Computed values

SrMg₂WN₄ in Pmn2₁, no. 31 was studied in r2SCAN meta-GGA, where its elastic constant (C11) equals 193 GPa, its elastic constant (C12) equals 110 GPa, its elastic constant (C13) equals 93.5 GPa, its elastic constant (C22) equals 128 GPa, its elastic constant (C23) equals 52.9 GPa and its elastic constant (C33) equals 177 GPa.